{"formula": "tetragonal SrSb2Te4", "sg": "I4/mmm, tetragonal", "xc": "r2SCAN", "volume [A^3/atom]": 34.6}
{"formula": "monoclinic NiSc2O5", "sg": "C2/m, monoclinic", "xc": "r2SCAN+U", "volume [A^3/atom]": 10.7}
{"formula": "cubic TiMnRuAl", "sg": "F-43m, cubic", "xc": "PBEsol", "volume [A^3/atom]": 13.3}
{"formula": "NbPd3Te3", "sg": "P21/m", "xc": "r2SCAN+rVV10", "volume [A^3/atom]": 21.6}